Computed values

r2SCAN+D4 run on CdBiO2I (space group Cmcm) finished: V/N = 20.8 Å³ per atom
PBE run on GaAu2La (space group Cmcm) finished: calculated band gap = 0.00 eV
r2SCAN run on dolomite-type MgSnB2O6 finished: mass per unit volume = 4.52 g/cm³, energy above the convex hull of competing phases = -30 meV/atom, E_coh = 5.96 eV per atom
r2SCAN run on CdS2O6 (space group R-3) finished: mass per unit volume = 3.47 g/cm³, energy above the convex hull of competing phases = 34 meV/atom, E_coh = 4.02 eV per atom
PBE run on Re5V3 (space group Cmmm) finished: V/N = 14.3 Å³ per atom
r2SCAN+rVV10 run on TlSnF3 (space group Cmcm) finished: E_form = -2.25 eV per atom
r2SCAN+rVV10 run on NaKTe (space group Pnma) finished: mass per unit volume = 3.16 g/cm³, energy above the convex hull of competing phases = -53 meV/atom, E_coh = 2.73 eV per atom
r2SCAN run on MnO (manganous oxide) (space group P42/mnm) finished: E_form = -1.87 eV per atom [measured: MnO (cubic, Fm-3m): formation enthalpy = -385 kJ/mol (298 K)]
r2SCAN+rVV10 run on NiCr3Zr2 (space group Cmcm) finished: mass per unit volume = 6.98 g/cm³, energy above the convex hull of competing phases = 133 meV/atom, E_coh = 4.71 eV per atom, total density of states (TDOS) at EF = 0.73 per eV per atom
r2SCAN run on SnAu3Th6 (space group P63mc) finished: E_form = -0.37 eV per atom
r2SCAN run on Cr2Mn2NiSe6 (space group C2/m) finished: site magnetic moment (max.) = 4.30 μ_B, magnetisation μ0M = 0.75 T, energetic preference for ferromagnetism over the lowest-lying alternative ordering = -63 meV per magnetic atom
HSE06 run on RbBi2ClF6 (space group P-3m1) finished: E_form = -2.35 eV per atom
HSE06 run on Ga2HfTe4 (space group P3m1) finished: calculated smallest direct gap = 1.26 eV
r2SCAN+rVV10 run on CaBaCs2Cl6 (space group Fm-3m) finished: E_form = -2.66 eV per atom
r2SCAN run on Ta3UC2N2 (space group P-6m2) finished: mass per unit volume = 14.74 g/cm³, E_coh = 7.82 eV per atom, total density of states (TDOS) at EF = 0.152 per eV per atom
r2SCAN run on MnMg3O4 (space group Pm-3m) finished: mass per unit volume = 4.09 g/cm³, energy above the convex hull of competing phases = 34 meV/atom, E_coh = 5.14 eV per atom